According to r²SCAN+U, the manganese molybdenum oxide Mn$_4$Mo$_3$O$_{13}$ (space group P-43m, #215) has a net magnetic moment μ of 0.00 μB/atom. At the r²SCAN0 level, the thallium calcium hafnium fluoride TlCaHfF$_7$ (space group Cmcm, #63) shows a net magnetic moment μ of 0.00 μB/atom. According to DFT (r2SCAN), Li$_5$Pd$_6$Pb$_3$ intermetallic (space group Cm, #8) has a net magnetic moment μ of 0.00 μB/atom. At the DFT (r2SCAN) level, the barium telluride BaTe$_2$ (space group C2/c, #15) shows a net magnetic moment μ of 0.00 μB/atom. According to DFT (r2SCAN), As2 Cu1 Fe1 Na2 (space group P-4m2) has a net magnetic moment μ of 0.00 μB/atom. According to r²SCAN+rVV10, the rubidium potassium sodium telluride RbKNaTe$_3$ (space group Amm2, #38) has a net magnetic moment μ of 0.00 μB/atom. According to DFT (r2SCAN), AgAl$_3$As$_2$Te$_2$ (space group P-4m2, #115) has a net magnetic moment μ of 0.00 μB/atom. At the DFT (r2SCAN) level, RbEuAs$_2$O$_7$ (space group R3, #146) (remark: the magnetic order is undecided) shows a net magnetic moment μ of 0.55 μB/atom. At the DFT-PBE level, ScPdIn intermetallic (space group P-62m, #189) shows a net magnetic moment μ of 0.00 μB/atom. At the r²SCAN+U level, the calcium molybdenum oxide CaMoO$_3$ (space group P2$_1$/c, #14) shows a net magnetic moment μ of 0.00 μB/atom. At the r²SCAN+rVV10 level, the mercury tantalum sulfide HgTa$_2$S$_4$ (space group R-3m, #166) shows a net magnetic moment μ of 0.00 μB/atom. According to DFT-PBE, the thallium gallium chloride Tl$_3$GaCl$_6$ (space group P2$_1$/c, #14) has a net magnetic moment μ of 0.00 μB/atom. At the r²SCAN+rVV10 level, AlSiTe (space group R-3m) shows a net magnetic moment μ of 0.00 μB/atom. According to DFT (r2SCAN), Hg (space group Pm-3m, #221) has a net magnetic moment μ of 0.00 μB/atom. At the DFT (r2SCAN) level, MgCN2 (space group Pnma) shows a net magnetic moment μ of 0.00 μB/atom. At the r²SCAN+U level, the cobalt oxide CoO$_2$ (space group Ima2, #46) shows a net magnetic moment μ of 0.00 μB/atom.